Calculated properties

According to HSE06 ΔSCF on r²SCAN+rVV10 geometries, a surface Zn atom (bonded to 4 O; 1.4 Å below the adsorbate-free surface's top heavy atom) beside the adsorbed product of the step OH* + NH3 → NH2* + H2O on (0001)-oriented wurtzite-phase ZnO, surface-hydroxylated to 5.6 bridging OH groups/nm² (adsorbed at an areal density of 0.92/nm²) (remark: the slab has an unscreened polarization field; the slab's own field lowers the top's lines by roughly 0.2 eV against the substrate's; the product may have lower forms) has a core-level Zn 2p3/2 binding-energy shift (relative to the substrate's own line) of 0.78 eV.